Calculated properties

crystal & theory & C–C separation in the transition state of the bond undergoing scission [Å] & imaginary frequency of the transition state (magnitude, rigid slab) [cm⁻¹] & net Bader charge of the adsorbate at the transition state [e] & ZPE correction to E_a,fwd [eV] \\
\hline
the reaction CCC(C)O* → CCO* + C2* on Ru(10-11) & rev-vdW-DF2 & 2.17 & 362 & -1.27 & -0.03 \\
CHCO* → CH* + CO* on Mo(111) & rev-vdW-DF2 & 2.08 & 200 & -1.86 & -0.06 \\